Relaxed structures from a DFT study of these cases:
- an O vacancy with added H near the interface of HfO2 on Ge(001)
- an O vacancy near the interface of HfO2 on Ge(001)

They can include metastable forms and reference structures, such as a clean host or a free molecule. Learned potentials proposed many of the starting structures, and made any amorphous part.

A periodic cell (Ge88H5Hf37O85, net moment 1 μB), relaxed in r2SCAN:
215
Lattice="11.3521 0 0 0 11.3521 0 -0.0988 -0.4446 27.7928" pbc="T T T"
Ge 0.255 2.43 0.5
Ge 5.778 7.939 0.543
Ge 11.041 8.729 0.464
Ge 2.582 0.063 0.618
Ge 5.037 3.208 0.633
Ge 3.218 4.977 0.634
Ge 8.059 5.513 0.579
Ge 8.733 11.243 0.725
Ge 9.758 6.995 1.694
Ge 7.015 9.755 1.735
Ge 4.144 1.361 1.936
Ge 1.39 4.065 1.943
Ge 6.845 4.045 2.048
Ge 4.12 6.849 1.954
Ge 1.249 9.866 1.968
Ge 10.023 1.357 2.101
Ge 11.221 5.567 3.162
Ge 5.596 11.193 3.198
Ge 2.706 8.373 3.272
Ge 8.419 8.378 3.255
Ge 2.711 2.646 3.441
Ge 8.418 2.706 3.366
Ge 5.555 5.548 3.469
Ge 11.301 11.207 3.521
Ge 7.002 1.212 4.7
Ge 9.85 4.183 4.708
Ge 1.287 6.928 4.667
Ge 4.177 9.797 4.673
Ge 4.132 4.086 4.816
Ge 7.023 6.998 4.752
Ge 9.801 9.751 4.771
Ge 1.361 1.27 4.888
Ge 5.602 2.647 6.142
Ge 2.694 5.531 6.141
Ge 11.251 8.323 6.131
Ge 5.583 8.395 6.132
Ge 11.251 2.734 6.163
Ge 8.442 5.583 6.152
Ge 2.803 11.183 6.192
Ge 8.393 11.186 6.157
Ge 9.827 1.279 7.534
Ge 7.019 4.115 7.518
Ge 4.143 6.954 7.516
Ge 1.335 9.746 7.526
Ge 4.212 1.254 7.61
Ge 1.318 4.127 7.601
Ge 9.862 6.946 7.614
Ge 7.001 9.777 7.586
Ge 8.455 2.733 8.938
Ge 5.567 5.524 8.915
Ge 2.729 8.339 8.949
Ge 11.256 11.173 8.909
Ge 2.782 2.712 8.985
Ge 11.254 5.506 9.033
Ge 8.457 8.4 9.006
Ge 5.593 11.158 9.015
Ge 1.323 1.238 10.293
Ge 7.059 1.281 10.293
Ge 6.997 6.939 10.315
Ge 4.185 4.158 10.424
Ge 1.327 6.952 10.398
Ge 4.141 9.707 10.391
Ge 9.849 4.082 10.461
Ge 9.905 9.805 10.454
Ge 5.676 2.672 11.706
Ge 2.685 11.163 11.713
Ge 8.52 0.005 11.77
Ge -0.022 2.591 11.799
Ge 8.396 5.586 11.777
Ge 5.583 8.282 11.78
Ge 2.739 5.601 11.852
Ge -0.024 8.346 11.89
Ge 4.135 1.273 12.985
Ge 7.021 9.889 12.965
Ge 7.117 4.028 13.161
Ge 1.307 4.116 13.186
Ge 9.846 6.93 13.281
Ge 1.377 9.815 13.326
Ge 9.934 1.261 13.39
Ge 4.243 6.889 13.357
Ge 5.505 -0.175 14.327
Ge 2.908 2.756 14.425
Ge 8.161 8.345 14.402
Ge 9.029 3.241 14.542
Ge 5.346 4.998 14.487
Ge 10.783 5.017 14.471
Ge 3.166 8.719 14.634
O 6.77 7.256 14.656
Ge 10.827 10.666 14.706
O 4.324 3.606 15.143
O 4.388 10.019 15.187
H 6.271 0.579 15.427
H 2.246 1.963 15.571
H 11.242 5.259 15.9
O 5.993 5.232 16.13
O 8.153 8.833 16.147
O 8.641 3.024 16.255
O 3.207 5.635 16.274
O 2.659 8.451 16.279
O 11.013 10.746 16.438
O 8.593 5.957 16.702
Hf 6.755 7.136 16.704
O 0.196 7.741 16.953
O 5.115 8.044 17.22
O 4.475 0.726 17.434
Hf 2.028 6.758 17.417
Hf 4.274 9.834 17.445
O 2.294 10.718 17.356
O 5.886 3.027 17.472
Hf 7.619 4.234 17.515
Hf 4.299 4.488 17.517
O 8.415 0.49 17.672
O 6.273 10.412 17.698
O 2.616 3.208 17.815
Hf 0.628 9.548 17.867
Hf 6.419 1.165 18.049
O 0.474 5.523 17.978
Hf 8.275 9.809 17.989
Hf 2.643 1.177 18.133
Hf 10.018 6.814 18.133
O 6.011 5.591 18.437
O 7.77 7.771 18.482
O 10.046 8.93 18.49
O 0.587 1.541 18.637
Hf 9.799 1.614 18.748
O 3.172 5.682 18.785
O 10.454 3.596 18.937
O 2.042 8.236 18.857
O 8.02 2.716 18.992
O 8.499 5.3 19.024
Hf 1.061 3.9 19.089
O 4.142 9.892 19.507
O 10.129 -0.104 19.729
O 1.113 10.361 19.731
O 5.84 0.92 19.92
Hf 6.942 6.545 19.917
O 3.013 1.079 20.033
O 4.367 3.694 19.952
O 7.656 10.2 19.957
O 10.386 6.666 20.073
Hf 9.158 4.078 20.541
O 6.024 8.209 20.567
O 1.441 5.175 20.692
Hf 2.494 9.135 20.686
Hf 5.738 10.283 20.736
Hf 0.688 0.738 20.762
Hf 3.484 5.404 20.778
O 10.001 2.026 20.873
O 1.199 2.735 20.856
Hf 4.553 2.082 21.062
O 3.366 7.343 21.306
Hf 9.147 10.36 21.271
O 7.977 5.599 21.373
O 5.449 5.818 21.468
O 10.541 4.597 21.887
Hf 10.84 6.787 21.98
O 0.84 8.401 21.99
O 9.379 8.509 22.003
O 4.127 9.599 22.044
O 8.069 3.197 22.118
O 1.904 10.917 22.072
O 10.776 -0.17 22.287
O 5.377 0.376 22.349
Hf 5.114 7.767 22.384
O 8.176 0.309 22.455
Hf 1.049 3.981 22.485
O 3.247 1.825 22.584
O 3.081 4.456 22.552
O 5.38 3.218 22.685
Hf 6.781 4.652 22.75
O 6.75 9.358 22.721
Hf 9.498 1.919 22.875
O 0.198 2.165 23.324
Hf 3.543 -0.059 23.365
O 0.843 5.909 23.389
O 6.709 6.816 23.419
Hf 0.588 9.85 23.396
O 9.507 6.473 23.54
Hf 8.296 8.178 23.791
Hf 6.676 -0.181 23.949
Hf 3.784 3.29 24.053
O 4.538 7.553 24.325
O 2.398 9.801 24.274
O 10.322 9.042 24.441
O 9.384 3.393 24.49
O 1.75 3.722 24.592
O 9.368 0.913 24.698
O 7.213 4.716 24.709
O 4.918 10.497 24.707
O 2.942 1.414 24.965
O 6.814 1.59 24.976
O 4.664 4.816 25.014
O 7.96 9.905 24.969
O 0.308 -0.149 25.072
Hf 0.971 1.78 25.175
Hf 9.202 5.384 25.183
Hf 5.948 6.334 25.344
Hf 1.402 5.742 25.369
O 8.034 7.057 25.589
Hf 3.574 8.853 25.615
Hf 9.779 10.557 25.646
O 2.13 7.517 25.799
Hf 8.403 2.28 25.871
O 10.952 5.684 26.072
O 10.934 2.347 26.654
O 5.141 7.837 26.702
O 2.407 4.851 26.898
H 0.253 7.921 26.94
H 5.429 2.359 27.026
O 8.522 4.112 26.985
O 8.537 0.489 27.07
O 3.265 9.99 27.231
O 1.416 0.859 27.604
O 6.584 6.033 27.641
O 9.852 9.683 27.622

A periodic cell (Ge88H5Hf37O85, charge -1), relaxed in r2SCAN:
215
Lattice="11.3521 0 0 0 11.3521 0 -0.0988 -0.4446 27.7928" pbc="T T T"
Ge 0.286 2.423 0.474
Ge 8.102 5.493 0.545
Ge 5.82 7.928 0.521
Ge 11.058 8.733 0.455
Ge 2.61 0.05 0.606
Ge 5.067 3.201 0.64
Ge 3.252 4.962 0.643
Ge 8.754 11.251 0.69
Ge 9.778 6.994 1.683
Ge 7.04 9.76 1.72
Ge 4.161 1.356 1.936
Ge 1.409 4.06 1.937
Ge 4.148 6.856 1.936
Ge 6.877 4.053 2.04
Ge 1.265 9.869 1.963
Ge 10.04 1.364 2.077
Ge 11.244 5.573 3.158
Ge 8.44 8.385 3.248
Ge 5.619 11.196 3.196
Ge 2.73 8.378 3.265
Ge 2.729 2.647 3.444
Ge 8.443 2.714 3.361
Ge 5.581 5.559 3.461
Ge 11.316 11.22 3.511
Ge 7.022 1.225 4.701
Ge 9.868 4.196 4.708
Ge 1.308 6.939 4.667
Ge 4.192 9.809 4.673
Ge 4.151 4.101 4.812
Ge 7.038 7.016 4.754
Ge 9.818 9.765 4.77
Ge 1.368 1.283 4.892
Ge 5.618 2.665 6.147
Ge 2.713 5.547 6.149
Ge 11.271 8.34 6.136
Ge 5.598 8.416 6.141
Ge 11.268 2.758 6.176
Ge 8.461 5.602 6.154
Ge 2.815 11.198 6.194
Ge 8.411 11.205 6.165
Ge 7.035 4.139 7.524
Ge 4.151 6.982 7.53
Ge 1.347 9.769 7.54
Ge 4.216 1.277 7.614
Ge 9.841 1.305 7.55
Ge 1.331 4.155 7.62
Ge 9.877 6.969 7.624
Ge 7.011 9.806 7.599
Ge 5.583 5.554 8.923
Ge 11.272 11.202 8.929
Ge 2.786 2.729 9
Ge 8.466 2.764 8.957
Ge 2.74 8.37 8.975
Ge 8.478 8.437 9.015
Ge 5.599 11.192 9.03
Ge 11.272 5.547 9.062
Ge 1.332 1.263 10.327
Ge 7.066 1.314 10.313
Ge 7.011 6.98 10.32
Ge 4.191 4.188 10.424
Ge 1.322 7.016 10.447
Ge 4.146 9.752 10.422
Ge 9.867 4.112 10.486
Ge 9.908 9.848 10.481
Ge 5.685 2.715 11.717
Ge 2.668 -0.182 11.768
Ge 8.547 0.069 11.802
Ge 11.303 2.589 11.837
Ge 8.412 5.638 11.787
Ge 5.604 8.325 11.797
Ge 2.746 5.632 11.851
Ge -0.007 8.447 11.964
Ge 4.139 1.314 12.989
Ge 7.044 9.942 12.983
Ge 1.305 4.144 13.171
Ge 7.132 4.074 13.165
Ge 9.853 6.989 13.299
Ge 4.232 6.941 13.35
Ge 10.016 1.198 13.481
Ge 1.28 10 13.469
Ge 5.502 -0.139 14.338
Ge 2.939 2.831 14.424
Ge 10.773 5.043 14.446
Ge 8.175 8.406 14.449
Ge 9.051 3.231 14.496
Ge 5.38 5.082 14.486
Ge 3.121 8.783 14.587
O 6.757 7.345 14.673
O 4.346 3.7 15.136
O 4.391 10.039 15.187
Ge 0.284 0.258 15.306
H 6.266 0.603 15.452
H 2.3 2.058 15.588
H 11.236 5.285 15.874
O 5.999 5.286 16.15
O 8.678 3.076 16.238
O 8.171 8.872 16.198
O 3.181 5.679 16.326
O 2.704 8.452 16.251
O 10.771 10.7 16.609
O 8.564 5.989 16.669
Hf 6.742 7.211 16.715
O 0.159 7.818 16.98
O 5.065 8.024 17.273
O 4.393 0.686 17.387
O 5.846 3.03 17.449
Hf 7.577 4.233 17.45
Hf 1.974 6.847 17.414
Hf 4.215 9.806 17.421
O 2.18 10.676 17.405
Hf 4.252 4.504 17.516
O 8.276 0.575 17.565
O 2.561 3.202 17.817
O 6.24 10.382 17.75
O 0.415 5.584 17.94
Hf 6.325 1.134 17.99
Hf 0.448 9.596 18.008
Hf 8.339 9.903 18.049
Hf 2.564 1.167 18.108
Hf 9.954 6.76 18.124
O 5.885 5.582 18.483
O 7.714 7.784 18.485
O 0.56 1.405 18.697
Hf 9.777 1.605 18.659
O 9.982 8.751 18.676
O 2.961 5.573 18.83
O 10.532 3.584 18.931
O 1.985 8.249 18.896
O 8.072 2.764 18.99
O 8.423 5.299 18.95
Hf 1.119 4.069 19.101
O 9.846 -0.283 19.37
O 4.074 9.897 19.494
O 5.793 0.925 19.888
Hf 6.887 6.541 19.887
O 0.991 10.353 19.871
O 2.962 1.061 20.025
O 4.318 3.694 19.968
O 7.589 10.151 19.99
O 10.284 6.361 20.096
Hf 9.194 4.127 20.454
O 5.962 8.19 20.547
Hf 2.48 9.137 20.695
Hf 5.691 10.267 20.685
Hf 0.827 0.846 20.823
O 10.085 1.848 20.785
O 1.291 2.853 20.81
O 1.355 5.333 20.824
Hf 3.459 5.415 20.821
Hf 4.539 2.076 21.047
Hf 9.2 10.319 21.165
O 7.939 5.564 21.317
O 3.368 7.349 21.309
O 5.419 5.796 21.492
Hf 10.921 6.687 21.934
O 9.394 8.481 21.932
O 8.105 3.157 22.035
O 10.521 4.444 21.955
O 0.849 8.344 21.988
O 4.137 9.585 22.046
O 1.949 10.901 22.103
O 10.82 -0.235 22.188
O 5.388 0.356 22.326
O 8.227 0.253 22.407
Hf 5.132 7.756 22.39
Hf 1.05 3.962 22.524
O 3.242 1.802 22.575
O 3.09 4.451 22.574
O 5.388 3.183 22.667
Hf 6.807 4.606 22.708
O 6.746 9.3 22.727
Hf 9.53 1.888 22.785
O 0.274 2.063 23.227
Hf 3.575 -0.09 23.378
O 0.837 5.86 23.445
O 6.736 6.775 23.397
Hf 0.601 9.817 23.365
O 9.55 6.447 23.476
Hf 8.333 8.155 23.727
Hf 6.711 -0.219 23.89
Hf 3.805 3.265 24.05
O 4.553 7.501 24.326
O 2.421 9.747 24.266
O 9.455 3.366 24.44
O 10.332 9.018 24.403
O 9.419 0.898 24.638
O 1.75 3.674 24.599
O 7.267 4.667 24.667
O 4.954 10.465 24.697
O 6.857 1.562 24.912
O 7.987 9.878 24.932
O 0.333 -0.196 25.045
O 2.966 1.382 24.963
O 4.714 4.766 25.013
Hf 0.99 1.73 25.141
Hf 9.25 5.361 25.124
Hf 5.996 6.301 25.32
Hf 1.416 5.706 25.407
O 8.078 7.02 25.54
Hf 3.6 8.817 25.61
Hf 9.789 10.539 25.607
Hf 8.437 2.269 25.804
O 2.166 7.472 25.833
O 10.961 5.664 26.096
O 10.97 2.32 26.62
O 5.194 7.822 26.676
O 8.55 4.086 26.949
O 2.443 4.787 26.893
H 0.278 7.92 26.937
O 8.563 0.483 27.021
H 5.448 2.356 27.028
O 3.292 9.968 27.223
O 1.442 0.841 27.583
O 6.626 6.02 27.615
O 9.869 9.682 27.595

A periodic cell (Ge88H5Hf37O85, charge -1), relaxed in r2SCAN:
215
Lattice="11.3521 0 0 0 11.3521 0 -0.0988 -0.4446 27.7928" pbc="T T T"
Ge 0.291 2.419 0.482
Ge 5.814 7.928 0.522
Ge 11.058 8.731 0.46
Ge 2.609 0.039 0.621
Ge 5.06 3.199 0.645
Ge 3.24 4.961 0.644
Ge 8.097 5.493 0.55
Ge 8.755 11.249 0.698
Ge 9.778 6.99 1.688
Ge 7.039 9.757 1.725
Ge 4.159 1.352 1.944
Ge 4.143 6.855 1.936
Ge 1.409 4.054 1.95
Ge 6.875 4.051 2.044
Ge 1.262 9.863 1.976
Ge 10.041 1.363 2.084
Ge 11.241 5.568 3.165
Ge 5.619 11.193 3.203
Ge 2.727 8.372 3.274
Ge 8.44 8.382 3.254
Ge 8.44 2.709 3.366
Ge 2.728 2.641 3.455
Ge 5.579 5.561 3.46
Ge 11.311 11.216 3.52
Ge 7.021 1.221 4.707
Ge 9.863 4.191 4.714
Ge 1.306 6.933 4.673
Ge 4.189 9.805 4.68
Ge 4.156 4.1 4.811
Ge 7.035 7.016 4.759
Ge 9.816 9.761 4.781
Ge 1.364 1.275 4.902
Ge 5.619 2.665 6.148
Ge 2.721 5.545 6.146
Ge 11.272 8.336 6.144
Ge 11.259 2.747 6.182
Ge 8.452 5.595 6.159
Ge 5.598 8.417 6.15
Ge 2.81 11.188 6.206
Ge 8.407 11.201 6.174
Ge 7.034 4.13 7.537
Ge 4.156 6.978 7.534
Ge 4.214 1.28 7.61
Ge 9.833 1.295 7.565
Ge 1.341 4.145 7.602
Ge 9.867 6.965 7.622
Ge 1.348 9.755 7.559
Ge 7.001 9.813 7.615
Ge 5.58 5.546 8.93
Ge 11.266 11.192 8.941
Ge 5.589 -0.137 9.043
Ge 2.784 2.725 9.002
Ge 8.46 2.755 8.979
Ge 11.278 5.529 9.028
Ge 2.759 8.363 8.993
Ge 8.463 8.427 9.02
Ge 1.333 1.255 10.331
Ge 7.004 6.967 10.331
Ge 7.035 1.339 10.357
Ge 4.183 4.184 10.434
Ge 1.329 6.971 10.42
Ge 4.152 9.771 10.435
Ge 9.902 4.101 10.468
Ge 9.894 9.838 10.481
Ge 8.459 5.625 11.749
Ge 2.673 -0.156 11.794
Ge 8.463 0.008 11.808
Ge -0.022 2.588 11.85
Ge 5.634 2.734 11.786
Ge 5.594 8.329 11.799
Ge 2.693 5.557 11.866
Ge -0.029 8.363 11.907
Ge 4.12 1.316 13.081
Ge 7.176 4.091 13.135
Ge 7.072 9.818 13.081
Ge 1.325 4.074 13.266
Ge 4.127 6.965 13.271
Ge 9.826 6.976 13.322
Ge 9.909 1.245 13.423
Ge 1.281 9.869 13.395
Ge 5.529 -0.17 14.348
Ge 5.911 5.743 14.321
Ge 9.053 3.274 14.543
Ge 10.794 5.053 14.463
Ge 8.787 8.883 14.538
Ge 2.816 2.655 14.621
O 6.807 7.273 14.622
Ge 3.119 8.779 14.626
Ge 10.644 10.602 14.796
O 4.358 10.059 15.184
H 6.277 0.566 15.477
H 1.926 1.713 15.499
O 4.087 3.371 15.54
H 11.218 5.285 15.902
O 5.968 5.3 16.063
O 3.09 5.744 16.206
O 8.168 8.896 16.229
O 8.665 3.084 16.259
O 2.687 8.489 16.282
O 10.811 10.767 16.555
O 8.567 6.005 16.666
Hf 6.796 7.251 16.689
O 0.141 7.856 16.935
O 5.105 8.072 17.197
Hf 4.189 4.476 17.274
O 4.401 0.702 17.414
Hf 1.943 6.848 17.391
Hf 4.227 9.837 17.439
O 2.201 10.702 17.412
O 5.874 3.053 17.478
Hf 7.547 4.264 17.468
O 8.272 0.581 17.559
O 2.473 3.21 17.808
O 6.237 10.396 17.821
O 0.371 5.615 17.928
Hf 6.328 1.17 18.015
Hf 0.487 9.627 17.977
Hf 2.558 1.191 18.11
Hf 9.941 6.796 18.13
Hf 8.325 9.924 18.13
O 5.921 5.606 18.4
O 7.732 7.803 18.496
O 0.536 1.353 18.698
Hf 9.771 1.615 18.659
O 10.002 8.792 18.654
O 2.949 5.553 18.757
O 10.526 3.583 18.926
O 1.954 8.259 18.881
O 8.066 2.772 19.006
O 8.436 5.313 18.953
Hf 1.103 4.106 19.093
O 9.794 -0.265 19.394
O 4.052 9.886 19.499
O 5.792 0.928 19.91
Hf 6.869 6.535 19.861
O 0.958 10.344 19.874
O 2.945 1.055 20.03
O 4.308 3.677 20.001
O 7.579 10.139 20.049
O 10.286 6.409 20.097
Hf 9.185 4.125 20.455
O 5.952 8.19 20.542
Hf 2.455 9.129 20.695
Hf 5.667 10.266 20.685
Hf 0.827 0.853 20.816
O 10.08 1.86 20.794
O 1.276 2.864 20.79
O 1.364 5.349 20.806
Hf 3.46 5.406 20.76
Hf 4.526 2.073 21.058
Hf 9.198 10.337 21.204
O 7.926 5.564 21.303
O 3.364 7.346 21.276
O 5.412 5.793 21.464
O 10.523 4.469 21.94
Hf 10.899 6.704 21.941
O 8.105 3.165 22.044
O 0.845 8.348 21.999
O 9.394 8.495 21.956
O 4.124 9.578 22.049
O 1.941 10.897 22.102
O 10.818 -0.217 22.208
O 5.373 0.349 22.342
O 8.221 0.265 22.437
Hf 5.114 7.745 22.374
Hf 1.056 3.981 22.504
O 3.22 1.805 22.581
O 3.09 4.469 22.555
O 5.383 3.18 22.683
Hf 6.797 4.611 22.699
O 6.733 9.292 22.748
Hf 9.529 1.897 22.793
O 0.27 2.085 23.22
Hf 3.56 -0.087 23.383
O 0.825 5.871 23.442
O 6.718 6.766 23.39
Hf 0.596 9.821 23.373
O 9.525 6.447 23.478
Hf 8.313 8.159 23.738
Hf 6.692 -0.224 23.902
Hf 3.791 3.283 24.039
O 4.545 7.507 24.323
O 2.412 9.751 24.274
O 9.449 3.374 24.448
O 10.33 9.02 24.417
O 1.741 3.691 24.589
O 9.436 0.912 24.656
O 7.251 4.668 24.665
O 4.936 10.468 24.713
O 6.859 1.552 24.927
O 7.986 9.888 24.943
O 2.949 1.392 24.966
O 4.69 4.772 25.028
O 0.335 -0.188 25.051
Hf 0.976 1.745 25.128
Hf 9.233 5.364 25.126
Hf 5.98 6.3 25.313
Hf 1.401 5.711 25.402
O 8.056 7.024 25.543
Hf 3.595 8.819 25.611
Hf 9.791 10.543 25.614
Hf 8.435 2.269 25.811
O 2.16 7.471 25.835
O 10.945 5.676 26.093
O 10.98 2.329 26.632
O 5.188 7.819 26.678
O 2.413 4.785 26.905
H 0.285 7.922 26.944
O 8.567 0.485 27.035
H 5.445 2.348 27.037
O 8.543 4.089 26.954
O 3.292 9.955 27.24
O 1.436 0.825 27.608
O 6.621 6.019 27.627
O 9.871 9.68 27.605

A periodic cell (Ge88H5Hf37O85, charge +1), relaxed in r2SCAN:
215
Lattice="11.3521 0 0 0 11.3521 0 -0.0988 -0.4446 27.7928" pbc="T T T"
Ge 0.255 2.433 0.504
Ge 5.773 7.943 0.547
Ge 11.044 8.731 0.468
Ge 2.581 0.071 0.619
Ge 5.038 3.214 0.629
Ge 3.217 4.984 0.627
Ge 8.056 5.521 0.585
Ge 8.734 11.242 0.735
Ge 9.759 6.999 1.696
Ge 7.014 9.756 1.738
Ge 4.147 1.367 1.932
Ge 1.392 4.071 1.94
Ge 6.845 4.048 2.049
Ge 4.119 6.851 1.956
Ge 1.252 9.872 1.97
Ge 10.027 1.358 2.105
Ge 11.224 5.572 3.159
Ge 5.598 11.199 3.195
Ge 2.708 8.378 3.271
Ge 8.419 8.38 3.255
Ge 2.716 2.652 3.436
Ge 8.421 2.709 3.364
Ge 5.556 5.55 3.47
Ge 11.307 11.212 3.526
Ge 7.006 1.214 4.696
Ge 9.855 4.186 4.704
Ge 1.292 6.931 4.663
Ge 4.182 9.8 4.669
Ge 4.136 4.087 4.814
Ge 7.027 6.999 4.753
Ge 9.806 9.752 4.767
Ge 1.37 1.279 4.889
Ge 5.61 2.651 6.138
Ge 2.7 5.535 6.135
Ge 8.447 5.581 6.149
Ge 11.256 8.325 6.125
Ge 5.586 8.397 6.129
Ge 8.401 11.189 6.149
Ge 11.259 2.742 6.162
Ge 2.815 11.188 6.188
Ge 9.833 1.282 7.525
Ge 7.026 4.114 7.516
Ge 4.149 6.952 7.513
Ge 1.344 9.748 7.513
Ge 4.226 1.257 7.608
Ge 1.328 4.136 7.599
Ge 9.871 6.945 7.607
Ge 7.012 9.779 7.574
Ge 8.466 2.734 8.935
Ge 5.575 5.524 8.912
Ge 2.735 8.341 8.938
Ge 11.268 11.178 8.892
Ge 2.797 2.721 8.976
Ge 11.263 5.517 9.034
Ge 8.458 8.392 8.993
Ge 5.62 11.162 9.008
Ge 1.331 1.243 10.271
Ge 7.075 1.288 10.302
Ge 7.007 6.934 10.314
Ge 4.196 4.16 10.423
Ge 1.341 6.96 10.403
Ge 4.17 9.7 10.362
Ge 9.917 9.802 10.424
Ge 9.854 4.091 10.453
Ge 2.734 -0.172 11.658
Ge 5.686 2.672 11.71
Ge 8.524 -0.04 11.759
Ge 0.002 2.612 11.775
Ge 8.403 5.584 11.782
Ge 5.589 8.276 11.773
Ge 2.748 5.603 11.851
Ge 11.292 8.336 11.884
Ge 4.146 1.269 12.983
Ge 7.018 9.876 12.976
Ge 7.122 4.028 13.165
Ge 1.314 4.127 13.187
Ge 1.499 9.75 13.233
Ge 9.913 1.316 13.342
Ge 9.841 6.921 13.308
Ge 4.269 6.864 13.353
Ge 5.509 -0.177 14.333
Ge 2.911 2.755 14.414
Ge 8.121 8.307 14.413
Ge 5.352 4.98 14.499
Ge 10.801 5.017 14.493
Ge 9.026 3.27 14.566
Ge 11.297 11.044 14.614
O 6.745 7.215 14.66
Ge 3.218 8.676 14.654
O 4.338 3.575 15.132
O 4.396 10.011 15.19
H 6.273 0.58 15.429
H 2.223 1.955 15.548
H 11.26 5.242 15.926
O 5.984 5.218 16.141
O 8.117 8.821 16.14
O 8.638 3.011 16.264
O 3.206 5.6 16.265
O 2.639 8.446 16.279
O 11.063 10.678 16.255
O 8.595 5.946 16.703
Hf 6.745 7.118 16.725
O 0.213 7.703 16.937
O 5.112 8.051 17.21
O 2.29 10.735 17.312
O 4.472 0.735 17.444
Hf 2.04 6.723 17.414
O 5.892 3.026 17.479
Hf 7.629 4.233 17.536
Hf 4.309 4.475 17.538
Hf 4.279 9.844 17.458
O 8.429 0.479 17.679
O 6.266 10.422 17.685
O 2.61 3.206 17.825
Hf 0.678 9.512 17.832
O 0.484 5.5 17.983
Hf 8.254 9.8 17.99
Hf 2.64 1.178 18.144
Hf 6.423 1.169 18.061
Hf 10.028 6.824 18.125
O 6.042 5.597 18.434
O 10.066 8.976 18.387
O 7.785 7.769 18.489
O 0.567 1.531 18.617
Hf 9.784 1.601 18.782
O 3.237 5.728 18.778
O 2.038 8.235 18.839
O 10.424 3.58 18.937
O 7.998 2.705 19.002
O 8.519 5.304 19.041
Hf 1.03 3.86 19.09
O 4.14 9.891 19.507
O 1.127 10.361 19.696
O 10.136 -0.114 19.766
O 5.836 0.915 19.927
O 4.372 3.692 19.933
Hf 6.954 6.548 19.937
O 3.01 1.081 20.038
O 7.655 10.2 19.957
O 10.413 6.753 20.054
Hf 9.136 4.06 20.558
O 6.024 8.21 20.571
O 1.46 5.141 20.657
Hf 2.485 9.132 20.693
Hf 0.676 0.71 20.766
Hf 3.488 5.401 20.769
Hf 5.735 10.283 20.753
O 9.971 2.024 20.888
O 1.166 2.707 20.858
Hf 4.55 2.085 21.067
O 3.356 7.34 21.306
Hf 9.127 10.366 21.298
O 7.98 5.599 21.389
O 5.45 5.819 21.465
O 10.546 4.622 21.846
Hf 10.822 6.803 21.98
O 0.834 8.406 21.991
O 9.366 8.512 22.014
O 4.117 9.598 22.044
O 8.059 3.2 22.142
O 1.896 10.904 22.062
O 10.768 -0.17 22.306
O 5.366 0.379 22.355
Hf 5.103 7.766 22.387
O 8.159 0.318 22.471
Hf 1.045 3.982 22.475
O 3.074 4.449 22.541
O 3.236 1.826 22.581
O 5.373 3.22 22.683
O 6.743 9.369 22.719
Hf 6.77 4.656 22.765
Hf 9.488 1.919 22.898
O 0.184 2.178 23.332
Hf 3.533 -0.055 23.368
O 0.835 5.909 23.372
O 6.7 6.82 23.424
Hf 0.579 9.847 23.41
O 9.498 6.474 23.546
Hf 8.286 8.178 23.804
Hf 6.665 -0.176 23.964
Hf 3.773 3.29 24.053
O 4.532 7.561 24.327
O 2.391 9.81 24.277
O 9.375 3.396 24.501
O 10.315 9.041 24.45
O 1.746 3.727 24.586
O 9.36 0.915 24.712
O 7.205 4.721 24.721
O 4.905 10.501 24.71
O 2.935 1.418 24.963
O 6.809 1.595 24.989
O 4.657 4.823 24.998
O 7.952 9.908 24.975
O 0.3 -0.145 25.077
Hf 0.963 1.785 25.179
Hf 9.197 5.387 25.193
Hf 5.939 6.338 25.35
Hf 1.398 5.748 25.359
O 8.026 7.061 25.596
Hf 3.567 8.858 25.618
Hf 9.773 10.557 25.656
O 2.117 7.526 25.786
Hf 8.397 2.283 25.888
O 10.952 5.687 26.069
O 10.928 2.351 26.66
O 5.127 7.836 26.708
O 2.411 4.865 26.891
H 0.26 7.922 26.946
H 5.433 2.361 27.024
O 8.521 4.118 26.993
O 8.533 0.488 27.082
O 3.261 9.993 27.235
O 1.415 0.866 27.603
O 6.58 6.038 27.647
O 9.851 9.682 27.629
